Calculated properties

a-InGaZnO₄ (low density, 5.24 g/cc), O atom (bonded to 1 In and 3 Zn at 2.05 to 2.09 Å), no defects, quench #4 by LAK on r2SCAN geometries (remark: such values missed their lab check; a learned potential made the glass; the sign means little, as η is near 1) -> ¹⁷O QCC (C_Q) -2.67 MHz